Calculated properties

Formula  Symmetry  System  Method  Result
gamma-CsPbI3  Pnma  H interstitial defect  r2SCAN+rVV10, against HSE06's band edges  donor level below the CBM 1.16 eV; acceptor level of interstitial hydrogen above the valence-band maximum 1.16 eV; depth of the defect's deepest level from the nearer band edge 1.16 eV
ordered RaTe0.5Se0.5  R-3m  Sb substitutional on Te  r2SCAN+rVV10, against HSE06's band edges  donor level below the CBM 2.07 eV; acceptor level above the VBM 1.43 eV; depth of the defect's deepest level from the nearer band edge 1.21 eV
Ra2SiS4  P21/m  P substitutional on S  r2SCAN, against HSE06's band edges  donor level below the CBM 3.09 eV; EA − EV 1.78 eV; depth of the defect's deepest level from the nearer band edge 1.78 eV
Sb2Se3  P21/c  interstitial H  r2SCAN+rVV10, against HSE06's band edges  donor level below the CBM 0.36 eV; acceptor level of interstitial hydrogen above the valence-band maximum 1.11 eV; depth of the defect's deepest level from the nearer band edge 0.36 eV
lithium yttrium telluride (LiYTe2)  I41/amd  H interstitial defect  r2SCAN+rVV10, against HSE06's band edges  donor level below the CBM 0.69 eV; acceptor level of interstitial hydrogen above the valence-band maximum 0.86 eV; depth of the defect's deepest level from the nearer band edge 0.69 eV
spinel Y2CdSe4  Fd-3m  H interstitial defect  r2SCAN+rVV10, against HSE06's band edges  donor level below the CBM 0.20 eV; acceptor level of interstitial hydrogen above the valence-band maximum 1.28 eV; depth of the defect's deepest level from the nearer band edge 0.20 eV
silver indium aluminum telluride (Ag2InAlTe4)  I-4  H interstitial defect  r2SCAN, against HSE06's band edges  donor level below the CBM 0.62 eV; acceptor level above the VBM 0.85 eV; depth of the defect's deepest level from the nearer band edge 0.62 eV
thallium tin iodide (TlSn2I5)  I4/mcm  In substitutional on Sn  r2SCAN+rVV10, against HSE06's band edges  donor level below the CBM 1.04 eV; acceptor level above the VBM 0.90 eV; depth of the defect's deepest level from the nearer band edge 0.90 eV
Cs2SiSe3  C2/m  As substitutional on Se  r2SCAN+rVV10, against HSE06's band edges  donor level below the CBM 2.30 eV; EA − EV 1.44 eV; depth of the defect's deepest level from the nearer band edge 1.44 eV
LaPoI  P21/c  H interstitial defect  r2SCAN, against HSE06's band edges  donor level below the CBM 1.49 eV; acceptor level of interstitial hydrogen above the valence-band maximum 0.68 eV; depth of the defect's deepest level from the nearer band edge 0.68 eV
lithium copper chloride (Li4CuCl5)  I4/m  H interstitial defect  r2SCAN+rVV10, against HSE06's band edges  donor level below the CBM 2.91 eV; acceptor level of interstitial hydrogen above the valence-band maximum 1.44 eV; depth of the defect's deepest level from the nearer band edge 1.44 eV
In2HfI6  P21/c  interstitial H  r2SCAN+rVV10, against HSE06's band edges  donor level below the CBM 1.33 eV; acceptor level of interstitial hydrogen above the valence-band maximum 0.89 eV; depth of the defect's deepest level from the nearer band edge 0.89 eV